## cesium monosilicide (No. 142), +2.25% biaxial strain in the (100) plane
PBE results
electron effective mass: 0.47 electron masses

## Pb3ZrTi2O9 (Cmm2)
PBE results
remark: doubtful
electron effective mass: 1.16 electron masses

## sillimanite (Al2SiO5) (Pnma)
PBEsol results
electron effective mass: 0.42 electron masses

## ordered Hf0.5Zr0.25Ti0.25O2 (No. 25), at 15 GPa
optB88-vdW results
remark: doubtful: the differences between the cells may be largely numerical noise or rounding
electron effective mass: 1.24 electron masses

## ordered AgMg0.5Hg0.5AsS3 (No. 1), +1.5% uniaxial strain along [100]
r2SCAN results
electron effective mass: 0.52 electron masses

## SnCs2BrClI4 (No. 107)
r2SCAN results
electron effective mass: 0.34 electron masses

## Al2YLaO6 (No. 123), +0.75% shear strain between [110] and [001]
r2SCAN results
electron effective mass: 0.52 electron masses

## ZrHfLaNaO6 (No. 216), on the lattice of NaLaHfTiO6
PBE results
remark: doubtful
electron effective mass: 2.17 electron masses

## cadmoselite (cadmium selenide)
LDA results
electron effective mass: 0.05 electron masses
experimental value: electron mass = 0.13 m_e (at Γ)

## ordered Mg0.5Zn0.5Te (No. 156), -2.4% biaxial strain in the (0001) plane
LDA results
electron effective mass: 0.12 electron masses

## ordered MoS0.5Se1.5, nanosheet, +1.5% biaxial strain in its plane
PBEsol results
electron effective mass: 0.48 electron masses

## bismuth scandate (No. 62), -3% uniaxial strain along [100]
PBEsol results
electron effective mass: 0.60 electron masses

## Sr2TiSnO6 (P4/mmm), at 8 GPa
PBE+U results
remark: doubtful
electron effective mass: 0.82 electron masses

## ordered Zr0.5Ti0.5O2 (No. 31)
r2SCAN results
electron effective mass: 1.01 electron masses

## BaNiF4 (Cmc21), +0.75% uniaxial strain along [100]
vdW-DF results
remark: doubtful
electron effective mass: 1.83 electron masses

## GeHf2N4 (No. 6)
optB88-vdW results
remark: doubtful
electron effective mass: 0.37 electron masses

## w-boron nitride (No. 186), -1.5% uniaxial strain along [0001]
non-SCC DFTB (tight binding) results
electron effective mass: 0.68 electron masses

## ordered Ga1.5Al0.5O3 (No. 146)
LDA results
electron effective mass: 0.28 electron masses

## ordered Sc0.2Ga0.4Al0.4N (No. 160)
PBE results
electron effective mass: 0.24 electron masses

## WZrLi2O6 (No. 146)
PW91 results
remark: doubtful
electron effective mass: 1.41 electron masses

## ordered W0.5Mo0.5S2 (No. 187), -2.4% biaxial strain in the (0001) plane
PBEsol+SOC results
electron effective mass: 0.45 electron masses

## ordered Zn0.5Cd0.5Se0.5Te0.5 (No. 25)
PBE+D4 results
electron effective mass: 0.07 electron masses

## titanium tetrachloride (No. 13), on the lattice of HfCl4
vdW-DF-cx results
remark: doubtful
electron effective mass: 4.87 electron masses

## Ba3P4 (Fdd2)
PBE results
electron effective mass: 0.73 electron masses

## Ga4SeS3 (P3m1), +1.5% biaxial strain in the (0001) plane, other dimensions held
PBE+D3(BJ) results
electron effective mass: 0.17 electron masses

## Zn2Mg5Se7 (No. 71)
rSCAN results
electron effective mass: 0.40 electron masses

## AlB4N5 (R3m)
r2SCAN results
electron effective mass: 0.48 electron masses

## Ga2Si2O7 (No. 227), at 6 GPa
PBE results
electron effective mass: 0.29 electron masses

## NaBiS2 (R-3m), -1.6% biaxial strain in the (0001) plane
PBE results
electron effective mass: 0.24 electron masses

## niobium pentachloride (No. 87)
PBE+D3(BJ) results
electron effective mass: 1.35 electron masses

## Au6Cs4S5 (No. 157), +3% biaxial strain in the (0001) plane
PBEsol results
electron effective mass: 0.82 electron masses

## ordered ZnS0.5Se0.5 (No. 156), -2.4% biaxial strain in the (0001) plane
PBEsol results
electron effective mass: 0.13 electron masses